Calculated properties

We ran LAK on r2SCAN geometries on a Zn atom (bonded to 3 O; to 4 O without the defect; 2.67 Å from the defect) at interstitial H (charge -1; as H on metal; nearest metals Zn at 1.7 Å, Ga at 1.7 Å, Zn at 2.7 Å, Zn at 3.0 Å and Zn at 3.1 Å) in amorphous Ga-Zn oxide (Ga:Zn = 1:2) (remark: such values missed their lab check; a learned potential made the glass; usually not the lowest form at this charge) and found that its C_Q(⁶⁷Zn) is 51.4 MHz.
We ran HSE06 on r2SCAN geometries on a Zn atom (bonded to 4 O at 1.90 to 2.11 Å) in amorphous Ga-Zn-O with Ga:Zn = 1:1 (undefected host, quenched structure no. 6) (remark: such values missed their lab check; a learned potential made the glass) and found that its C_Q(⁶⁷Zn) is -27.7 MHz.
When a Zn atom (bonded to 3 O and 1 H; to 4 O without the defect; 1.73 Å from the defect) at an O vacancy with one H 3.4 Å away (charge -1; as H on metal; the missing O was bonded to 3 In and 1 Zn; the metals nearest to the vacant site are In at 1.7 Å, Zn at 2.0 Å, Zn at 2.2 Å, Zn at 2.7 Å and Zn at 3.0 Å) in amorphous In-Zn-O with In:Zn = 1:3 is calculated with LAK on r2SCAN geometries (remark: such values missed their lab check; a learned potential made the glass; it may ionize in a larger cell; metals trap two of the electrons, and in HSE06 such forms are almost never as stable as charge +1), the C_Q(⁶⁷Zn) is 15.2 MHz.
We ran HSE06 on r2SCAN geometries on a Zn atom (neighbours O at 1.94, 1.95, 2.01, 2.35 and 2.41 Å; nearest metal Zn at 3.00 Å; 2.47 Å from the defect) at interstitial H (charge +1; as a hydroxyl; nearest metals Zn at 2.4 Å, Zn at 2.5 Å, Zn at 2.5 Å, In at 2.6 Å and Zn at 2.6 Å) in amorphous In-Zn-O with In:Zn = 1:2 (remark: such values missed their lab check; a learned potential made the glass) and found that its C_Q(⁶⁷Zn) is 39.1 MHz and its asymmetry parameter of the nuclear quadrupole interaction is 0.28.
We ran LAK on r2SCAN geometries on a Zn atom (bonded to 4 O; 3.31 Å from the defect) at an O vacancy holding one H (charge -1; as H on metal; the missing O was bonded to 1 Ga and 3 Zn; nearest metals Ga at 1.7 Å, Zn at 1.8 Å, Zn at 2.3 Å, Zn at 2.6 Å and Zn at 3.1 Å) in amorphous Ga-Zn-O with Ga:Zn = 1:5 (remark: such values missed their lab check; a learned potential made the glass; it may ionize in a larger cell; metals trap two of the electrons, and in HSE06 such forms are almost never as stable as charge +1) and found that its C_Q(⁶⁷Zn) is 15.1 MHz.